Calculations on W on Hf's site next to interstitial H in monoclinic HfO2 in P21/c (net spin 0 μB at charge +3 and 1 μB at charge +2) with r²SCAN (remark: the pair isn't bound at some charges; such values missed their lab check) yield a reorganization energy in charge state +3, from the optimized geometry of charge state +2 of 0.83 eV, a Huang–Rhys factor for lattice relaxation after the charge-state change +2 → +3, evaluated in charge state +3 of 15, an effective mode energy in charge state +3, one-dimensional +3/+2 configuration coordinate of 46 meV, a reorganization energy in charge state +2, from the optimized geometry of charge state +3 of 0.86 eV, a Huang–Rhys factor for lattice relaxation after the charge-state change +3 → +2, evaluated in charge state +2 of 16 and an effective mode energy in charge state +2, one-dimensional +3/+2 configuration coordinate of 46 meV.
With r²SCAN+rVV10, we obtain for the band of the O-H stretch of weakly hydrogen-bonded OH bonded to Si (the higher in wavenumber of 2 such; 3 modes per cell) at the reacting site before the step O-H* + Hf(OMe)4 → O-Hf(OMe)3* + MeOH on (101) surface of α-cristobalite SiO2 with 4.9 Q³ silanols/nm² (in-plane cell area of 1.6 nm²) (remark: such values missed their lab check in r2SCAN+rVV10; rough for a hydrogen-bonded group) a Morse-corrected vibrational frequency of 3582 cm^-1.